## amorphous ZrO2 on amorphous SiO2, O atom (bonded to 2 Si at 1.65 to 1.66 Å and 1 Zr at 2.37 Å; 3.6 Å from the defect's centre; 0.7 Å into the amorphous SiO2 from the interface) at interstitial H (charge +1; 0.9 Å into the amorphous ZrO2 from the interface) in a stack
PBEsol ΔSCF on HSE06 geometries results
remark: atoms' shifts narrowly missed their lab check; one small model of the interface; includes a wider rearrangement of the stack
defect-induced shift in the O 1s binding energy of the same atom: 0.06 eV
O 1s initial-state shift referenced to the same atom without the defect: 0.06 eV
O 1s ΔBE, final-state part (with defect minus without, same atom): 0.00 eV

## amorphous Al2O3/amorphous In3GaZn2O8 heterostructure, O atom (bonded to 2 Al at 1.70 to 1.72 Å with an angle of 145°; 2.6 Å from the defect's centre; 1.8 Å into the amorphous Al2O3 from the interface) at an O vacancy (charge 0; 0.6 Å into the amorphous In3GaZn2O8 from the interface) in a stack
PBEsol ΔSCF on HSE06 geometries results
remark: atoms' shifts narrowly missed their lab check; one small model of the interface
O 1s CLS vs. mean BE inside defect-free a-Al2O3: -1.07 eV
initial-state (IS) core-level shift ΔE_IS of O 1s, with the mean binding energy inside the defect-free amorphous Al2O3 taken as zero: -0.59 eV
final-state contribution to the O 1s core-level shift relative to the mean line inside defect-free amorphous Al2O3: -0.48 eV

## amorphous phase of In-Ga-Zn-O with 3:2:1 cation stoichiometry, O atom (of those within 4 Å) whose 1s level changes most at an O vacancy holding one H (charge -1; with two electrons trapped on metals)
LAK ΔSCF on r2SCAN geometries results
remark: not checked against measurements; a learned potential made the glass; without the cell's charged background, about 0.2 eV higher per unit of positive charge; most sites may ionize in a larger cell; some sites include a lasting rearrangement of the glass; most sites are probably less stable than at charge +1
ΔE_B(O 1s) averaged over the 3 sites with a first coordination shell of 3 In and 1 Zn, measured from the mean O value in the film without defects: -0.22 eV
O 1s XPS binding-energy shift from the element's average in the defect-free film (mean over the 5 sites with a bonding environment of 1 In, 1 Ga and 1 Zn): -0.44 eV

## amorphous HfO2 on amorphous InGaZn4O7, O atom (bonded to 2 Zn at 2.06 to 2.20 Å, 1 In at 2.14 Å and 1 Hf at 2.16 Å; 3.1 Å from the defect's centre; 1.0 Å into the amorphous InGaZn4O7 from the interface) at an O vacancy (charge +2; 0.6 Å into the amorphous InGaZn4O7 from the interface) in a stack
HSE06 ΔSCF results
remark: atoms' shifts narrowly missed their lab check; one small model of the interface; includes a wider rearrangement of the stack
O 1s CLS vs. mean BE inside defect-free a-InGaZn4O7: -0.44 eV

## amorphous phase of In-Ga-Zn-O with 1:4:1 cation stoichiometry, O atom (neighbours Ga at 1.87 Å (which has 5 O), In at 2.06 Å (5 O), In at 2.13 Å (6 O); 2.66 Å from the defect) at an O vacancy holding one H (charge -1; as H on metal; the missing O was bonded to 2 Ga and 1 Zn; nearest metals Zn at 1.6 Å, Ga at 1.7 Å, Ga at 1.9 Å, Ga at 3.2 Å and Ga at 3.2 Å)
r2SCAN ΔSCF results
remark: not checked against measurements; a learned potential made the glass; metals trap two of the electrons, and in HSE06 such forms are almost never as stable as charge +1; without the cell's charged background, about 0.2 eV higher per unit of positive charge
O 1s core-level binding energy shift relative to the O average in the defect-free film: -0.76 eV

## Ga-Zn-O in the amorphous phase (Ga:Zn at. ratio 1:1), random atom, defectless
LAK ΔSCF on r2SCAN geometries results
remark: not checked against measurements; a learned potential made the glass
avg. ΔBE(O 1s) (64 sites, vs. mean O BE of the defect-free film): -0.07 eV
E_b(O 1s, lowest of 64 sites) − E_b(O 1s, defect-free film mean): -1.07 eV
O 1s core-level shift (CLS) from the mean O 1s BE of the defect-free film, maximum across 64 sites: 0.51 eV
1σ width of the O 1s core-level shift (CLS) distribution for 64 sites: 0.35 eV
ΔE_B(O 1s) averaged over the 27 sites with a first coordination shell of 2 Ga and 1 Zn, measured from the mean O value in the film without defects: -0.03 eV
ΔE_B(O 1s) averaged over the 5 sites with a first coordination shell of 2 Ga and 2 Zn, measured from the mean O value in the film without defects: -0.11 eV

## amorphous In-Ga oxide (In:Ga = 1:2), O atom (neighbours Ga at 1.82 Å (which has 4 O), Ga at 1.89 Å (5 O), Ga at 1.99 Å (5 O); 2.56 Å from the defect) at interstitial H (charge -1; as H on metal; nearest metals Ga at 1.5 Å, Ga at 2.5 Å, Ga at 3.0 Å, Ga at 3.1 Å and Ga at 3.3 Å)
r2SCAN ΔSCF results
remark: not checked against measurements; a learned potential made the glass; usually not the lowest form at this charge; without the cell's charged background, about 0.2 eV higher per unit of positive charge
O 1s core-level binding energy shift relative to the O average in the defect-free film: -0.27 eV

## amorphous HfO2 film with TiN(111) top and bottom electrodes and 5.2 × 10¹⁴ cm⁻² of extra oxygen, O atom (bonded to 2 Hf at 2.06 to 2.33 Å and 3 Ti at 2.22 to 2.36 Å; 1.4 Å outside the electrode's outer plane) in a stack
r2SCAN ΔSCF results
remark: atoms' shifts narrowly missed their lab check; one small model of the interface; the stack has a lower, rebuilt form; the shift's zero is unsure by a few tenths of an eV
O 1s BE shift (reference: mean peak position in amorphous HfO2, 3–5.5 Å from the metal): 0.14 eV

## hexagonal La2O3 (P-3m1), Si on La's site next to a vacancy of O, charge +3, on the O site with 6 La at 2.73 Å and the O site with 4 La at 2.37 to 2.45 Å, atom: O with 1 Si at 1.68 Å and 3 La at 2.45 to 2.51 Å, 1.7 Å from the defect
r2SCAN ΔSCF results
remark: such values missed their lab check
O 1s core-level shift relative to the same site in the perfect crystal: 1.62 eV
O 1s core-level shift with respect to the site-averaged pristine bulk value: 1.75 eV
initial-state contribution to the O 1s core-level shift relative to the same site in the perfect crystal: 0.98 eV
final-state contribution to the O 1s core-level shift relative to the same site in the perfect crystal: 0.64 eV

## Ga-Zn-O in the amorphous phase (Ga:Zn at. ratio 5:1), O atom (neighbours Ga at 1.86 Å (which has 4 O), Ga at 1.86 Å (4 O), Ga at 1.90 Å (4 O)), quenched structure 7, no defects
r2SCAN ΔSCF results
remark: not checked against measurements; a learned potential made the glass
O 1s core-level binding energy shift relative to the O average in the defect-free film: 0.18 eV

## non-crystalline HfO2 carrying 6.7 OH per nm² of surface, O atom (in C4H10O3P; bonded to P; accepting 2 H bonds from O) of reacted BuPO3H2 (split into C4H10O3P (on Hf) and H (on O)), adsorbed at a surface density of 0.42 × 10¹⁴ per cm²
r2SCAN ΔSCF on r2SCAN+rVV10 geometries results
remark: not checked against measurements; one small patch, and a learned potential made the glass; other products may be lower
core-level O 1s binding-energy shift (relative to O bonded to P in gaseous BuPO3H2): -1.27 eV
initial-state part of the O 1s shift (relative to O bonded to P in gaseous BuPO3H2): 0.12 eV
final-state (screening) part of the O 1s shift (relative to O bonded to P in gaseous BuPO3H2): -1.39 eV

## (001) silicon with a nitrided SiO2 dielectric, O atom (bonded to 1 P at 1.63 Å and 1 Si at 1.63 Å with an angle of 126°; bonded to the added P; 4.4 Å into the amorphous SiO2 from the other interface) at a Si dangling bond (backed by three O) with P in place of the Si (charge 0; 5.9 Å into the amorphous SiO2 from the interface) in a stack
r2SCAN ΔSCF on HSE06 geometries results
remark: atoms' shifts narrowly missed their lab check; one small model of the interface
O 1s CLS vs. mean BE inside defect-free a-SiO2: -0.29 eV

## Ga-terminated GaAs(001)/Al2O3 heterostructure, O atom (bonded to 2 Ga at 1.85 to 1.90 Å and 1 Al at 1.89 Å; 1.9 Å from the defect's centre; 0.1 Å into the amorphous Al2O3 from the interface) at a Ga dangling bond (backed by two As and one O) (charge +1; 1.1 Å into the GaAs from the interface) in a stack
r2SCAN ΔSCF on HSE06 geometries results
remark: atoms' shifts narrowly missed their lab check; one small model of the interface
O 1s CLS vs. mean BE inside defect-free a-Al2O3: -0.45 eV

## bare NiSi(010), in the setting Pnma, whose b is the shortest axis, O atom (bonded to H and Si, and to Si of the surface) of intact adsorbed SiMe3(OH), coverage 0.89 per nm²
PBEsol ΔSCF on r2SCAN+rVV10 geometries results
remark: not checked against measurements; the thin slab distorts; the surface is metastable, as it has a lower form
core-level O 1s binding-energy shift (relative to O bonded to H and Si in gaseous SiMe3(OH), after adding the adsorbate-free surface's work function): 0.02 eV

## Ga-Zn-O in the amorphous phase (Ga:Zn at. ratio 2:1), O atom (neighbours Ga at 1.86 Å (which has 4 O), Ga at 1.87 Å (4 O), Ga at 1.91 Å (4 O)), quenched structure 7, no defects
r2SCAN ΔSCF results
remark: not checked against measurements; a learned potential made the glass
O 1s core-level binding energy shift relative to the O average in the defect-free film: 0.37 eV

## amorphous In-Ga-Zn oxide (In:Ga:Zn = 1:3:6), O atom (of those within 4 Å) whose 1s level changes most at an O vacancy holding one H (charge +1)
HSE06 ΔSCF on r2SCAN geometries results
remark: not checked against measurements; a learned potential made the glass; without the cell's charged background, about 0.2 eV higher per unit of positive charge; some sites include a lasting rearrangement of the glass
avg. ΔBE(O 1s) (24 sites, vs. mean O BE of the defect-free film): 0.24 eV
E_b(O 1s, lowest of 24 sites) − E_b(O 1s, defect-free film mean): -0.58 eV
O 1s core-level shift (CLS) from the mean O 1s BE of the defect-free film, maximum across 24 sites: 0.99 eV
ΔE_B(O 1s) averaged over the 4 sites with a first coordination shell of 2 Ga and 1 Zn, measured from the mean O value in the film without defects: 0.44 eV
ΔE_B(O 1s) averaged over the 5 sites with a first coordination shell of 1 Ga and 2 Zn, measured from the mean O value in the film without defects: 0.01 eV
ΔE_B(O 1s) averaged over the 8 sites with a first coordination shell of 1 Ga and 3 Zn, measured from the mean O value in the film without defects: 0.35 eV

## In-Ga-O in the amorphous phase (In:Ga at. ratio 2:1), O atom (neighbours In at 2.06 Å (which has 6 O), In at 2.11 Å (5 O), In at 2.13 Å (7 O)), quenched structure 3, no defects
HSE06 ΔSCF on r2SCAN geometries results
remark: not checked against measurements; a learned potential made the glass
O 1s core-level binding energy shift relative to the O average in the defect-free film: -0.71 eV

## amorphous phase of In-Ga-Zn-O with 1:2:1 cation stoichiometry, O atom (neighbours Ga at 1.89 Å (which has 4 O), Ga at 1.92 Å (3 O), Ga at 1.98 Å (5 O); 2.08 Å from the defect) at an O vacancy with one H 2.4 Å away (charge -1; as H on metal; the missing O was bonded to 3 Ga; the metals nearest to the vacant site are Ga at 1.4 Å, Zn at 2.0 Å, Ga at 2.3 Å, Zn at 3.0 Å and Ga at 3.2 Å)
r2SCAN ΔSCF results
remark: not checked against measurements; a learned potential made the glass; metals trap two of the electrons, and in HSE06 such forms are almost never as stable as charge +1; without the cell's charged background, about 0.2 eV higher per unit of positive charge
O 1s core-level binding energy shift relative to the O average in the defect-free film: 0.31 eV

## amorphous SiO2 on amorphous InGaZnO4 (model 2), O atom (bonded to 1 H at 0.97 Å and 1 Si at 1.58 Å with an angle of 128°; bonded to the added H; 4.2 Å into the amorphous SiO2 from the interface) at an O vacancy with added H (charge +3; 4.6 Å into the amorphous SiO2 from the interface) in a stack
r2SCAN ΔSCF on HSE06 geometries results
remark: atoms' shifts narrowly missed their lab check; one small model of the interface; includes a wider rearrangement of the stack; atoms move off their sites; the passivant doesn't stay bonded at the defect
defect-induced shift in the O 1s binding energy of the same atom: 1.80 eV

## SiO2 with an underlying Si3N4 layer, O atom (bonded to 3 Si at 1.76 to 1.83 Å; 4.3 Å from the defect's centre; 1.6 Å into the amorphous SiO2 from the interface) at an O vacancy (charge +2; 0.2 Å into the amorphous SiO2 from the interface) in a stack
r2SCAN ΔSCF on HSE06 geometries results
remark: atoms' shifts narrowly missed their lab check; one small model of the interface; the defect has rebonded away from its first site
defect-induced shift in the O 1s binding energy of the same atom: 2.70 eV

## HfO2/SiO2 on Si0.75Ge0.25(001) strained to Si, O atom (bonded to 2 Si at 1.66 Å with an angle of 162°; 3.0 Å from the defect's centre; 2.7 Å into the amorphous SiO2 from the SiO2/HfO2 interface nearest the channel's lower face) at a Si dangling bond (backed by two Ge and one Si) with added OH (charge 0; 0.3 Å into the amorphous SiO2 from the Si0.75Ge0.25/SiO2 interface at the channel's lower face) in a stack
r2SCAN ΔSCF on HSE06 geometries results
remark: atoms' shifts narrowly missed their lab check; one small model of the interface; the alloy is an ordered stand-in
shift in the oxygen 1s binding energy from its average in the interior of the amorphous SiO2 on the channel's upper face in the structure without the defect: 0.34 eV

## W(110)/a-SiO2/W(110) (+1.8 O/nm²), O atom (bonded to 1 Si at 1.60 Å and 1 Al at 1.72 Å with an angle of 123°; bonded to the added Al; 4.2 Å into the amorphous SiO2 from the electrode's outer plane) at Al on Si's site (3.0 Å into the amorphous SiO2 from the electrode's outer plane) in a stack
PBEsol ΔSCF on r2SCAN geometries results
remark: atoms' shifts narrowly missed their lab check; one small model of the interface; the stack has a lower, rebuilt form; includes a wider rearrangement of the stack; the shift's zero is unsure by a few tenths of an eV
O 1s CLS vs. the mean BE 3–5.5 Å from the metal in defect-free a-SiO2: -1.23 eV
O 1s binding energy shift due to initial-state effects, taking as reference the mean line 3 to 5.5 Å from the metal in the defect-free amorphous SiO2 layer: -1.13 eV
O 1s core-level shift due to final-state effects, taking as reference the mean line 3 to 5.5 Å from the metal in the defect-free amorphous SiO2 layer: -0.10 eV

## hydroxylated alpha-phase Al2O3 (0001) with 15.3 × 10¹⁴ bridging OH groups per cm², O atom (in C4H10AlO3; bonded to H, O and Al; donating an H bond to O) of the adsorbed product of the step O-AlEt2* + O3 → O-AlEt(CH2CH2-OOOH)* (earlier: AlEt3 monomer binds at O-H and loses Et as C2H6), adsorbed at a surface density of 0.73 × 10¹⁴ per cm²
PBEsol ΔSCF on r2SCAN+rVV10 geometries results
remark: not checked against measurements; the product may have lower forms; less sure, as electrons probably drifted into a level that the hole pulls down
chemical shift ΔE_b of the oxygen 1s binding energy relative to oxygen bonded to oxygen in O3 vapour: -4.13 eV

## a-In2O3, O atom (of those within 4 Å) whose 1s level changes most at an O vacancy (charge +2)
LAK ΔSCF on r2SCAN geometries results
remark: not checked against measurements; a learned potential made the glass; without the cell's charged background, about 0.2 eV higher per unit of positive charge; some sites aren't minima in HSE06; some sites include a lasting rearrangement of the glass
avg. ΔBE(O 1s) (29 sites, vs. mean O BE of the defect-free film): 0.35 eV
E_b(O 1s, lowest of 29 sites) − E_b(O 1s, defect-free film mean): -0.51 eV
O 1s core-level shift (CLS) from the mean O 1s BE of the defect-free film, maximum across 29 sites: 1.25 eV
O 1s BE shift vs. the defect-free film's O mean (average of the 17 sites with 3 In as bonded neighbors): 0.19 eV
O 1s BE shift vs. the defect-free film's O mean (average of the 11 sites with 4 In as bonded neighbors): 0.58 eV

## Ga-Zn-O in the amorphous phase (Ga:Zn at. ratio 1:2), O atom (neighbours Zn at 1.95 Å (which has 3 O), Zn at 1.96 Å (4 O), Zn at 1.98 Å (5 O), Zn at 1.99 Å (4 O); 2.65 Å from the defect) at an O vacancy (charge 0; the missing O was bonded to 1 Ga and 3 Zn; nearest metals Zn at 1.4 Å, Ga at 1.7 Å, Zn at 1.9 Å, Zn at 2.4 Å and Zn at 3.4 Å)
HSE06 ΔSCF on r2SCAN geometries results
remark: not checked against measurements; a learned potential made the glass
O 1s core-level binding energy shift relative to the O average in the defect-free film: -0.62 eV

## amorphous HfO2 on monolayer MoS2, O atom (bonded to 2 Hf at 1.92 to 1.96 Å with an angle of 137°; 4.7 Å from the defect's centre; 6.5 Å into the amorphous HfO2 from the other interface) at an O vacancy (charge 0; 5.1 Å into the amorphous HfO2 from the interface) in a stack
HSE06 ΔSCF on HSE06+D3(BJ) geometries results
remark: atoms' shifts narrowly missed their lab check; one small model of the interface
defect-induced shift in the O 1s binding energy of the same atom: -0.02 eV

## In-Zn-O in the amorphous phase (In:Zn at. ratio 1:2), O atom (neighbours In at 2.05 Å (which has 4 O), In at 2.20 Å (6 O), In at 2.45 Å (6 O), In at 2.49 Å (6 O); 2.19 Å from the defect) at an O vacancy (charge +2; the missing O was bonded to 2 In and 2 Zn; nearest metals In at 2.2 Å, Zn at 2.2 Å, In at 2.3 Å, Zn at 2.8 Å and Zn at 3.4 Å)
HSE06 ΔSCF on r2SCAN geometries results
remark: not checked against measurements; a learned potential made the glass; without the cell's charged background, about 0.2 eV higher per unit of positive charge
O 1s core-level binding energy shift relative to the O average in the defect-free film: 0.28 eV

## Si(110), with one H on each top Si atom, O atom (in OH; bonded to H, and to Si of the surface; donating an H bond to O; one of 2 alike) of reacted H2O2 (split into 2 × OH (on Si)), coverage 0.80 per nm²
r2SCAN ΔSCF on r2SCAN+rVV10 geometries results
remark: not checked against measurements; other products may be lower
O 1s XPS chemical shift vs. O bonded to both H and O in the free H2O2 molecule: -4.46 eV
initial-state term of the O 1s core-level binding-energy shift relative to O with H and O neighbours in gaseous H2O2: -1.20 eV
final-state (screening) part of the O 1s shift relative to O bonded to H and O in gaseous H2O2: -3.26 eV

## orthorhombic Hf0.5Zr0.5O2(100) slab supported on non-crystalline SiO2, O atom (bonded to 1 Si at 1.63 Å, 1 Zr at 2.15 Å and 1 Hf at 2.24 Å; 2.8 Å from the defect's centre; at the interface) at an O vacancy (charge -2; 0.4 Å into the orthorhombic Hf0.5Zr0.5O2 from the interface) in a stack
r2SCAN ΔSCF on HSE06 geometries results
remark: atoms' shifts narrowly missed their lab check; one small model of the interface; the alloy is an ordered stand-in
defect-induced shift in the O 1s binding energy of the same atom: -2.68 eV

## amorphous ZrO2/amorphous Al2O3 heterostructure, O atom (bonded to 3 Al at 1.73 to 1.82 Å; 4.3 Å from the defect's centre; 3.0 Å into the amorphous Al2O3 from the interface) at an O vacancy (charge +1; spin moment 1 μB; 0.5 Å into the amorphous Al2O3 from the interface) in a stack
r2SCAN ΔSCF on HSE06 geometries results
remark: atoms' shifts narrowly missed their lab check; one small model of the interface; the mean of any spin-split line; includes this model's interface dipole
O 1s CLS vs. mean BE inside defect-free a-ZrO2: 0.60 eV

## In-Zn-O in the amorphous phase (In:Zn at. ratio 1:5), O atom (of a hydroxyl; neighbours Zn at 1.96 Å (which has 4 O), Zn at 2.00 Å (4 O), Zn at 2.21 Å (5 O); H at 0.976 Å; 0.98 Å from the defect) at interstitial H (charge -1; as a hydroxyl; nearest metals Zn at 2.3 Å, Zn at 2.5 Å, Zn at 2.5 Å, Zn at 2.5 Å and In at 2.8 Å)
r2SCAN ΔSCF results
remark: a learned potential made the glass; it may ionize in a larger cell; metals trap two of the electrons, and in HSE06 such forms are almost never as stable as charge +1; includes a lasting rearrangement of the glass; without the cell's charged background, about 0.2 eV higher per unit of positive charge
O 1s core-level binding energy shift relative to the O average in the defect-free film: 1.40 eV

## amorphous Al2O3 between Mo(110) electrodes with 6.2 more O per nm², O atom (bonded to 3 Al at 1.76 to 1.83 Å; 2.5 Å from the defect's centre; 3.3 Å into the amorphous Al2O3 from the electrode's outer plane) at an O vacancy (3.7 Å into the amorphous Al2O3 from the electrode's outer plane) in a stack
PBEsol ΔSCF on r2SCAN geometries results
remark: atoms' shifts narrowly missed their lab check; one small model of the interface; the stack has a lower, rebuilt form; the shift's zero is unsure by a few tenths of an eV
O 1s CLS vs. the mean BE 3–5.5 Å from the metal in defect-free a-Al2O3: 0.15 eV
O 1s binding energy shift due to initial-state effects, taking as reference the mean line 3 to 5.5 Å from the metal in the defect-free amorphous Al2O3 layer: 0.32 eV
O 1s core-level shift due to final-state effects, taking as reference the mean line 3 to 5.5 Å from the metal in the defect-free amorphous Al2O3 layer: -0.17 eV